Simulation summary

When tetragonal strontium copper tungstate (I4/m) ((100) biaxial strain, ε∥ = +1.5%, ε⊥ = 0) is calculated with DFT (r2SCAN), the DOS near EF (about ±0.2 eV) is 0.293 states/eV per atom, the E_strain is 4.768 meV/atom and the avg. in-plane stress (+ = tension) is 4.320 GPa. We ran r2SCAN+D3(BJ) on Ag2PbSiO4 (I-4) (remark: doubtful: it includes the strain energy of another functional's geometry) and found that its formation enthalpy is -1.46 eV/atom. We ran rMS-RPBEl on CuAgSc2S3Te (Cm) and found that its hole eff. mass (directional harmonic avg.) is 0.825 mₑ. When orthorhombic Ag3BrI2 (Imm2) is calculated with B3PW91, the calculated energy band gap is 2.69 eV. When tetragonal La2W (I4/mmm) is calculated with DFT (r2SCAN), the DOS near EF (about ±0.2 eV) is 1.195 states/eV per atom and the mean carrier speed at the Fermi energy is 3.422 10⁵ m/s. When trigonal Ca2SF2 (P-3m1) is calculated with SevenNet-l3i5 (machine-learned potential), the elastic stiffness c44 is 40.72 GPa, the Poisson's ratio (Hill) is 0.262, the longitudinal acoustic velocity (polycrystalline average) is 6.140 km s⁻¹, the transverse sound velocity vt of the polycrystalline aggregate is 3.487 km s⁻¹ and the elastic Debye temperature θD is 443.0 K. When Bi2WO6 (C2/m) (-3% uniaxial strain along [010]) is calculated with PET-OMat-S+D3(BJ) (machine-learned potential), the E_strain is 13.00 meV/atom and the axial stress under uniaxial loading (tensile positive) is -9.822 GPa. When orthorhombic Ir2PtMn (Pmmm) is calculated with DFT-PBEsol, the ρ is 19.24 g/cc, the average nearest-neighbor distance is 2.622 Å, the lattice parameter along the a axis is 2.699 Å, the lattice parameter b is 3.722 Å, the lattice parameter c is 5.451 Å and the ⟨dNN⟩ (Ir site, 12-fold coordination) is 2.686 Å. We ran r2SCAN+D3(BJ) on monoclinic C14H8Se2 (P21/c) (constrained to the C14H8S2 lattice) and found that its effective mass of electrons is 1.92 mₑ. When MgZn2HgSe4 (Fmm2) is calculated with PET-OMAD-S (machine-learned potential), the relative energy vs. I-4 ordering is 6.247 meV/atom. When monoclinic MnVSe3 (P21/m) (biaxially strained by +1.5% in the (001) plane) is calculated with r2SCAN+rVV10, the calculated energy band gap is 0.00 eV. When orthorhombic MnFe4Pt3Pd4 (Pmmm) (constrained to the MnFe4Pt3Ni4 lattice) is calculated with DFT-PBEsol, the magnetic moment per atom is 1.33 Bohr magnetons per atom. We ran PET-OMat-S (machine-learned potential) on Cr3NbTi2N6 (P3m1) and found that its formation enthalpy is -0.97 eV/atom. We ran optB88-vdW on cubic TiNi4Au (F-43m) (at 7.5 GPa) and found that its calculated energy band gap is 0.00 eV. When monoclinic In5P3As2 (C2) is calculated with DFT (r2SCAN), the effective mass of electrons is 0.05 mₑ. We ran DFT-PBEsol on orthorhombic Ta2MoO8 (Cmm2) (biaxially strained by +2.4% in the (100) plane) and found that its V/N is 14.3 Å3/atom. We ran r2SCAN+rVV10 on C8H32B6CrO2 (P21/c) (remark: not the ground state; doubtful: the run may have ended in a false, metastable or unconverged electronic or spin state) and found that its magnetic moment per atom is 0.04 Bohr magnetons per atom. We ran r2SCAN+rVV10 on rhombohedral Y3Co7Cu2 (R-3m) and found that its magnetic moment per atom is 0.73 Bohr magnetons per atom. We ran DFT-PBEsol on InAl3Sb3As (P3m1) and found that its B0 is 53 GPa. We ran rev-vdW-DF2 on trigonal Sn2ZrS3Te3 (P3m1) and found that its DOS near EF (about ±0.2 eV) is 0.349 states/eV per atom. When hexagonal MoIr3Co2 (P-6m2) is calculated with DFT-PBEsol, the magnetic moment per atom is 0.59 Bohr magnetons per atom. When tetragonal Ta4W5 (I4/mmm) is calculated with DFT (r2SCAN), the calculated energy band gap is 0.00 eV. We ran SG4 on cubic Ag7Al (Fm-3m) (remark: without LO-TO splitting) and found that its highest Γ-point phonon frequency is 203 cm⁻¹. When cubic perovskite SrNbO3 (Pm-3m) (-0.8% biaxial strain in the (111) plane) is calculated with DFT-PBEsol, the calculated energy band gap is 0.00 eV.